cobalt telluride Co3Te8 (R-3) by r²SCAN+rVV10 -> net magnetization 0.08 μB per atom
strontium copper silicide Sr3Cu2Si3 (Amm2) by r²SCAN (remark: the magnetic order is undecided) -> net magnetization 0.06 μB per atom